DFT results

Calculations on a neutral boron-site vacancy in B₆Gd (space group Pm3̄m) (B-rich environment, 28 atoms per supercell) with PET-OMat-S (machine-learned potential) yield a defect formation energy of 3.0 eV.

Calculations on a neutral oxygen-site vacancy in rutile-type O₂Si (O-rich environment, 24 atoms per supercell) with SevenNet-l3i5 (machine-learned potential) yield a defect formation energy of 6.3 eV.

With optB88-vdW, we obtain for a neutral magnesium-site vacancy in olivine-type Al₂MgS₄ (28-atom host supercell, chemical potentials taken from the elemental phases) (remark: doubtful: it includes the strain energy of another functional's geometry) a defect formation energy of 5.8 eV.

Calculations on a neutral Al vacancy (site 1 of 3) in Ga4Al3As7 (space group Cm) (42-atom cell, from the pure elements) with GGA-PBEsol yield a defect formation energy of 3.8 eV.

With AM05, we obtain for a neutral In vacancy (site 2 of 3) in Pt2In3Ga (space group P-4m2) (24-atom cell, from the pure elements) (remark: doubtful: it includes the strain energy of another functional's geometry) a defect formation energy of 2.0 eV.

Calculations on a neutral Te interstitial in Sb2SSeTe (space group R3m) (35-atom cell, from the pure elements) with PBE+D3(BJ) yield a defect formation energy of 2.0 eV.

With GGA-PBE, we obtain for a neutral H interstitial in In3AsSb2 (space group P-3m1) (24-atom cell, from the pure elements) (remark: doubtful: it includes the strain energy of another functional's geometry) a defect formation energy of 0.7 eV.

Calculations on a neutral silicon-on-tin antisite defect (4-fold site) in GeO₈SiSn₂ (space group I4̄) (24-atom host supercell, chemical potentials taken from the elemental phases) with GGA-PBEsol yield a defect formation energy of -1.0 eV.

Calculations on a neutral Si vacancy in Mg2SnSiN4 (space group I-4) (40-atom cell, from the pure elements) with GGA-PBE yield a defect formation energy of 11.3 eV.

With GGA-PBE, we obtain for a neutral nickel-site vacancy in Ge₂NiPd₂Ru (space group P4̄m2) (24-atom host supercell, chemical potentials taken from the elemental phases) (remark: doubtful: it includes the strain energy of another functional's geometry) a defect formation energy of -0.4 eV.

With r2SCAN+rVV10, we obtain for a neutral silicon-site vacancy (next to 1 Ge, 4 Si and 5 W) in Ge₃Si₅W₄ (space group Amm2) (24-atom host supercell, chemical potentials taken from the elemental phases) (remark: doubtful: it includes the strain energy of another functional's geometry) a defect formation energy of 2.7 eV.

With vdW-DF-cx, we obtain for a neutral cadmium-site vacancy in CdSe₃Zn₂ (space group P6₃mc) (48-atom host supercell, chemical potentials taken from the elemental phases) (remark: doubtful: it includes the strain energy of another functional's geometry) a defect formation energy of 2.5 eV.

Calculations on a neutral sulfur-site vacancy (next to 3 Cd and 1 Mg) in Cd₂MgS₄Zn (space group Pm) (32-atom host supercell, chemical potentials taken from the elemental phases) with SevenNet-l3i5 (machine-learned potential) yield a defect formation energy of 2.3 eV.

With GGA-PBE, we obtain for a neutral Si-on-Sn antisite (site 2 of 3) in Sn3GeSi2N8 (space group Pm) (28-atom cell, from the pure elements) (remark: doubtful: it includes the strain energy of another functional's geometry) a defect formation energy of -3.0 eV.

With PET-OMat-S (machine-learned potential), we obtain for a neutral indium-on-aluminum antisite defect (site 2 of 2) in AlAs₃GaIn (space group Cm) (36-atom host supercell, chemical potentials taken from the elemental phases) a defect formation energy of 0.6 eV.

Calculations on a neutral ruthenium interstitial in CRuZr₂ (space group P6₃/mmc) (32-atom host supercell, chemical potentials taken from the elemental phases) with r²SCAN (remark: doubtful: the cell's symmetry or starting geometry may have kept it from a lower structure) yield a defect formation energy of 1.0 eV.

With LDA, we obtain for a neutral antimony-site vacancy (site 7 of 7) in GeSb₇Zr₄ (space group Pm) (24-atom host supercell, chemical potentials taken from the elemental phases) (remark: doubtful: it includes the strain energy of another functional's geometry) a defect formation energy of 1.7 eV.

Calculations on a neutral antimony-site vacancy (site 6 of 6) in Al₂GaIn₃Sb₆ (space group Cm) (36-atom host supercell, chemical potentials taken from the elemental phases) with GGA-PBEsol (remark: doubtful) yield a defect formation energy of 2.8 eV.

With GGA-PBE, we obtain for a neutral sodium-site vacancy in AlNaSi (space group Cmme) ((110) biaxial strain ε = -1%, 24-atom cell, relative to the pure elements) a defect formation energy of 1.0 eV.

Calculations on a neutral lead-site vacancy in Ge₃Pb (space group P4̄m2) (Ge-rich environment, 32 atoms per supercell) with GGA-PBE yield a defect formation energy of 1.8 eV.

Calculations on a neutral Ge vacancy (next to 4 Ge) in SnGe4C (space group P3m1) (24-atom cell, from the pure elements) with LDA yield a defect formation energy of 0.2 eV.

With r²SCAN, we obtain for a neutral nitrogen-site vacancy (next to 6 Ti) in HfN₃Ti₂ (space group P3̄m1) (24-atom host supercell, chemical potentials taken from the elemental phases) a defect formation energy of 3.2 eV.

Calculations on a neutral interstitial fluorine atom in layered CoLiO₂ (space group R3̄m) (28-atom host supercell, chemical potentials taken from the elemental phases) with r²SCAN (remark: doubtful) yield a defect formation energy of 1.8 eV.

Calculations on a neutral nitrogen-site vacancy in GeN₂Zn (space group R3̄m) (28-atom host supercell, chemical potentials taken from the elemental phases) with LDA (remark: doubtful: it includes the strain energy of another functional's geometry) yield a defect formation energy of 2.4 eV.

With GGA-PBEsol, we obtain for a neutral interstitial hydrogen atom in Bi₂CaMg₂ (space group P3̄m1) (30-atom host supercell, chemical potentials taken from the elemental phases) a defect formation energy of 1.1 eV.

Calculations on a neutral tellurium interstitial in Mg₈S₄Se₃Te (space group P3m1) (48-atom host supercell, chemical potentials taken from the elemental phases) with PET-MAD-S 1.6 (machine-learned potential) yield a defect formation energy of 1.9 eV.

Calculations on a neutral silicon-on-germanium antisite defect (3-fold site) in C₄Ge₂Si₅Sn (space group P3m1) (36-atom host supercell, chemical potentials taken from the elemental phases) with PBE+D3(BJ) (remark: doubtful: it includes the strain energy of another functional's geometry) yield a defect formation energy of -0.3 eV.

With PET-OMat-S (machine-learned potential), we obtain for a neutral Ag vacancy (site 1 of 2) in Ag3In (space group Cmmm) (under +0.5% of biaxial strain in the (110) plane, 32-atom cell, In-rich) a defect formation energy of 0.3 eV.

With GGA-PBEsol, we obtain for a neutral silicon-site vacancy (site 2 of 2) in Ge₄Si₃Sn (space group Pmm2) (32-atom host supercell, chemical potentials taken from the elemental phases) a defect formation energy of 2.3 eV.

With PBE+D3(BJ), we obtain for a neutral O vacancy (site 1 of 3) in PbGe3O8 (space group Immm) (24-atom cell, from the pure elements) (remark: doubtful: it includes the strain energy of another functional's geometry) a defect formation energy of 1.9 eV.

With PBEsol+D3, we obtain for a neutral sulfur-site vacancy (site 2 of 3) in S₃SeZn₄ (space group P3m1) (32-atom host supercell, chemical potentials taken from the elemental phases) (remark: doubtful: it includes the strain energy of another functional's geometry) a defect formation energy of 4.3 eV.

Calculations on a neutral nitrogen-site vacancy (site 1 of 2) in CHf₄N₃ (space group R3̄m) (32-atom host supercell, chemical potentials taken from the elemental phases) with optB88-vdW (remark: doubtful: it includes the strain energy of another functional's geometry) yield a defect formation energy of 4.0 eV.